DFT results

compound  space group  case  theory  remark  result
Ni₂Al₃  P-3m1  aluminum vacancy (V(Al)), Al(2d) site  RPBE + dilute-defect thermodynamics  not checked against measurements  low-temperature effective formation energy at exact stoichiometry 2.61 eV
a-HfO₂ (6.7 OH/nm²)  -  (cyclopentadienyl)tris(dimethylamido)hafnium adsorbed on a full inhibitor layer of isopropanol (bound by iPrOH + OH* → C3H7O* + H2O; 5.0 per nm²), simulation cell cross-section 1.19 nm²  optB88-vdW//r2SCAN+rVV10  not checked against measurements; one patch of a glass that a learned potential made  energy change on adsorption of the intact molecule (negative if bound) -1.03 eV